formula; symmetry; system; method; remark; result
Cu1 Ni1; P-6m2, hexagonal; (11-20) slab, 7.4 Å film; PBEsol; -; WF 4.58 eV
Br3 I3 Rb2 S1; R3m, rhombohedral; Sr_Rb defect (site 1 of 2), 12.5% Sr; PBEsol; -; "length of lattice vector a 7.587 Å; lattice parameter c 18.33 Å; ⟨dNN⟩ (dopant site, 12-fold coordination) 3.641 Å; lattice volume change on a per-atom basis -1.686 %"
Ge1 Pd12 Si3 Zr2; P-6, hexagonal; -; r2SCAN; -; mean atomic volume 15.1 Å³/atom
delafossite copper indium oxide; R-3m, rhombohedral; (10-10) slab, 3.9 Å film; PBEsol; -; WF 5.63 eV
GaAl5N6; P3m1; Si substituting for Al (site 3 of 5), 5% Si; HSE03; doubtful; "total spin moment per cell 0.000 Bohr magnetons; maximum spin magnetic moment on a single atom 0.000 Bohr magnetons"
TaSi4C5; Imm2; P substituting for Si (site 2 of 2), 12.5% P; PBE; -; electronic density of states near the Fermi level (within about 0.4 eV) 0.228 states/eV per atom
Hf3 O8 Zr1; I-42m, tetragonal; -; HSE06; -; "calculated maximum gap around the Fermi energy 6.080 eV; calculated energy of the lowest unoccupied state relative to the highest occupied state 6.080 eV"
L12 Fe3Ni; Pm-3m; -; PBEsol; -; "electronic density of states near the Fermi level (within about 0.2 eV) 1.409 states/eV per atom; mean Fermi velocity ⟨vF⟩ 2.495 10⁵ m/s; spin polarization near the Fermi level 11.76 %; maximum spin magnetic moment on a single atom 1.924 Bohr magnetons"